Computed values

PET-OMAD-S (machine-learned potential) gives a neutral Sb-on-Ge antisite in a sheet of GeSb2Se2Te2 (28-atom cell, from the pure elements) an energy of formation of 0.09 eV.
r2SCAN meta-GGA gives a sheet of In10AlGaTe12 a mixing enthalpy ΔH_mix with respect to In5GaTe6 and In5AlTe6 in the same 2D structure of -0.192 meV atom⁻¹.
DFT (PBEsol) gives a neutral Pt-on-Se antisite in a sheet of PtSe2 (platinum(IV) selenide) (36-atom cell) an out-of-plane distance between the outermost atoms of 2.668 Å, an average outward displacement of the defect's nearest neighbors of 0.008 Å and a largest displacement of a host atom of 0.036 Å.
DFT (PBE) predicts that ordered Ga0.5Al0.5As (Pmn2_1) has a unit-cell edge length a of 4.071 Å, a unit cell dimension b of 8.140 Å, a lattice parameter c of 5.741 Å, a ρ of 4.303 g/cc, a ⟨dNN⟩ of 2.486 Å and an average nearest-neighbor distance around Al (CN = 4) of 2.484 Å.
r2SCAN meta-GGA predicts that the PdCs2I6(1 0 0) surface (I4/mmm) (4.6 Å film) has a computed lowest direct band-gap energy E_dir of 1.128 eV.
DFT (PBEsol) predicts that the TiGeSi(0 0 1) surface (C2/c) (6.5 Å film) (remark: doubtful: it includes the strain energy of another functional's geometry) has a surface energy of 1.97 J/m2.
WC gives the B2 InRh(1 1 0) surface (6.8 Å film) an electronic density of states near the Fermi level (within about 0.2 eV) of 0.563 states/eV per atom.
RPBE predicts that a neutral Al interstitial in AgAl3 (P4/mmm) (under -1% of biaxial strain in the (001) plane, 32-atom cell, Ag-rich) (remark: doubtful: it includes the strain energy of another functional's geometry) has an energy of formation of 2.87 eV.
DFT (PBE) gives the ScYN2(1 1 0) surface (P4/mmm) (4.7 Å film) a VBM depth below vacuum of 2.75 eV.
PET-OMat-S (machine-learned potential) gives a neutral Si-on-Ge antisite (site 2 of 2) in Ge2Si9C (P3m1) (48-atom cell, from the pure elements) an energy of formation of -0.14 eV.
SevenNet-l3i5 (machine-learned potential) gives N substituting for O (4-fold site) in Sr2GaTaO6 (I4/m) (1 in 18) a substitutional energy of 4.93 eV.
DFT (PBEsol) predicts that a (11-20)-oriented surface of ZnZrO3 (zinc zirconate) (R3c) (5.3 Å film) has a surface energy of 1.28 J/m2.
DFT (PBEsol) predicts that GaAl2As3 (P3m1) has a computed largest gap near EF of 1.069 eV and a computed energy gap between occupied and unoccupied states of 1.069 eV.
PW91 gives a neutral S monovacancy (site 2 of 3) in 6H-zinc monosulfide (36-atom cell, Zn-rich) (remark: doubtful: it includes the strain energy of another functional's geometry) an energy of formation of 2.12 eV.
PET-MAD-S 1.6 (machine-learned potential) predicts that the ordered Ga0.5Al0.5N(1 1 0) surface (P4/mmm) (10.3 Å film) has a surface energy of 1.26 J/m2.
Measurements on bulk MgSiN2 (Pna21) find a band gap of 5.6 eV (X-ray emission and absorption). HSE06@PBE gives the orthorhombic magnesium silicon nitride(0 1 0) surface (9.7 Å film) a computed E_gap of 4.17 eV.